{"compound": "clean W(110)", "system": "reaction MoCl5 → MoCl5* (between the inhibitors) at a full inhibitor layer of C6H6 (bound by C6H6 → C6H5* + ½ H2; 2.7 per nm²), 1.48 nm² cell", "method": "r²SCAN+rVV10", "remark": "not checked against measurements; the inhibitors move aside, over an unknown barrier; the top may be a constrained point on the way into the layer", "saddle-point energy relative to the isolated reactants [eV]": -0.87}
{"compound": "amorphous SiO₂ with 4.1×10¹⁴ OH/cm²", "system": "reaction [C2H3O2]* + Hf(NO3)4 → NO3* + [C2H3O2]Hf(NO3)3 at a full inhibitor layer of acetic acid (bound by AcOH + OH* → C2H3O2* + H2O; 3.4 per nm²), 1.45 nm² cell", "method": "ωB97M-V//r²SCAN+rVV10", "remark": "not checked against measurements; an unconfirmed saddle; one patch of a glass that a learned potential made; the slab has a lower form", "saddle-point energy relative to the isolated reactants [eV]": 0.27, "reaction barrier from the adsorbed state [eV]": 1.81}